DFT results

Task: estimate the DFT-r2SCAN result for fluorite-type americium dioxide.
Answer: ε_2^inter(0.5 eV) 20, ε_2^inter(0.75 eV) 6.3, ε_2^inter(1 eV) 1.2, ε_2^inter(1.25 eV) 3.7, ε_2^inter(1.5 eV) 4.8 and ε_2^inter(2 eV) 1.4

Task: estimate the r²SCAN+rVV10 shifted to the HSE06 gap result for LaRb₂ScSe₄ [P2/m, #10].
Answer: refractive index along c* at a wavelength of 589 nm 2.36, real part of the refractive index for E ∥ b at 589 nm 2.56 and a-axis refractive index at 589 nm 2.58